Simulation summary

r2SCAN+rVV10 shifted to the HSE06 gap predicts that SrCdCl4 (I41/a) has a n_⊥c (λ = 589 nm) of 1.80 and a n_c(589 nm) of 1.77.

r2SCAN+rVV10 shifted to the HSE06 gap predicts that NaLiPaCl₆ (P-31c, trigonal) has a n_⊥c (λ = 589 nm) of 1.72 and a n_c(589 nm) of 1.70.